Be2Zn5S7 [R3m, no. 160]; PBEsol; lowest zone-center optical phonon frequency (negative if imaginary) 41.22 1/cm
Cs5AuO2Se [P4/mmm]; MACE-MPA-0 (machine-learned potential); lowest zone-center optical phonon frequency (negative if imaginary) 18.12 1/cm